We ran hybrid DFT (HSE06) on a (10-10)-oriented surface of MnNi3Zn2 (P-3m1, #164) (10.4 Å film) (remark: doubtful: it includes the strain energy of another functional's geometry) and found that its surface energy is 1.89 J/m².
When the (101) surface of Fe5Co4Ni (P4/m) (10.3 Å film) is calculated with hybrid DFT (HSE06), the calculated band gap is 0.00 eV.
When a (100)-oriented surface of Cl2Cs2F2Pb (I4/mmm, #139) (4.9 Å film) is calculated with hybrid DFT (HSE06), the mean distance to the nearest neighbour is 2.673 Å, the distance between the film's outermost nuclei is 2.964 Å and the shortest distance between two atoms is 2.183 Å.
We ran optB86b-vdW on the neutral Rh vacancy in Rh3SiY2 (P6_3/mmc, #194) (36-atom cell) and found that its density of states within about 0.4 eV of the Fermi level is 0.542 states/eV per atom.
When a Zn-for-Al substitution (site 1 of 2) in Al3Mn (I4/mmm, #139) (1 in 27) is calculated with DFT (PBEsol), the net spin moment of the cell is 15.21 μB and the largest spin moment on one atom is 1.827 μB.
When Al2MnV (F-43m, #216) is calculated with DFT (PBEsol), the calculated band gap is 0.28 eV.
When a (10-10)-oriented surface of BaLi2Mg2Si2 (R-3m, #166) (6.5 Å film) is calculated with BLYP, the work function is 2.21 eV.
We ran DFT (r2SCAN) on a (001)-oriented surface of MgRhZr (Pnma, #62) (12.2 Å film) and found that its mean distance to the nearest neighbour is 2.614 Å, its distance between the film's outermost nuclei is 10.51 Å and its shortest distance between two atoms is 2.453 Å.
When Si substituting for Al (site 2 of 3) in La2PtPd3Al4 (P-4m2) (1 in 16) is calculated with hybrid DFT (HSE06) (remark: doubtful: it includes the strain energy of another functional's geometry), the substitution energy is -0.11 eV.
We ran hybrid DFT (HSE06) on InTi5 (P-62m, #189) and found that its density of states within about 0.2 eV of the Fermi level is 0.540 states/eV per atom.
When the (10-10) surface of TaCrAlC (P63mc) (10.3 Å film) is calculated with hybrid DFT (HSE06), the net magnetic moment is 0.58 μB per atom.
When CrHfN3Nb (C2/m, #12) is calculated with DFT (PBEsol) (remark: not the ground state), the longitudinal speed of sound in a polycrystal is 6.878 km/s, the transverse speed of sound in a polycrystal is 3.795 km/s and the elastic Debye temperature is 579.4 K.
We ran hybrid DFT (HSE06) on Al substituting for V in SrVSi2O7 (P21/m) (1 in 4) and found that its calculated gap between filled and empty levels is 0.450 eV, its net spin moment of the cell is 2 μB and its largest spin moment on one atom is 0.773 μB.
We ran DFT (r2SCAN) on a (11-20)-oriented surface of BaNbO6Rh (P312, #149) (5.3 Å film) and found that its surface energy is 0.64 J/m².
When Ag3PTe4 (Pmn2_1, #31) is calculated with hybrid DFT (HSE06), the calculated smallest direct gap is 0.743 eV.
When a (001)-oriented surface of InPt3Rh (Cmcm, #63) (3.9 Å film) is calculated with HSE12 (remark: doubtful: it includes the strain energy of another functional's geometry), the surface energy is 1.93 J/m².
We ran DFT (r2SCAN) on the (100) surface of WRh2Cu (I4/mmm) (9.6 Å film) and found that its mean distance to the nearest neighbour is 2.578 Å, its distance between the film's outermost nuclei is 7.818 Å and its shortest distance between two atoms is 2.517 Å.
We ran hybrid DFT (HSE06) on a (010)-oriented surface of NiYb (Pnma, #62) (5.8 Å film) and found that its calculated band gap is 0.18 eV.
We ran hybrid DFT (HSE06) on a (100)-oriented surface of Se2TeZn3 (I-4m2, #119) (4.1 Å film) and found that its mean distance to the nearest neighbour is 2.421 Å, its distance between the film's outermost nuclei is 3.098 Å and its shortest distance between two atoms is 2.377 Å.
When a Ti-for-Al substitution (4-fold site) in brownmillerite Al2Ca2O5 (1 in 8) is calculated with r2SCAN+rVV10, the net spin moment of the cell is 1 μB and the largest spin moment on one atom is 0.610 μB.
When a (010)-oriented film of CoNi3Pt3 (about 7 Å thick (on the ordered crystal's own axes)) is calculated with BLYP, the work function is 4.64 eV.
When a (11-20)-oriented surface of AsAuCa (P6_3mc, #186) (8.8 Å film) is calculated with DFT (r2SCAN), the electron affinity is 3.33 eV.
We ran HISS+SOC on a (11-20)-oriented surface of F3Ir (R-3c, #167) (4.9 Å film) (remark: doubtful: it includes the strain energy of another functional's geometry) and found that its surface energy is 1.29 J/m².
We ran BEEF-vdW on a (10-10)-oriented film of Co5Fe6Ni (about 10 Å thick ({211} on the underlying cubic axes), with Pt for the outermost Fe) and found that its work function is 5.05 eV.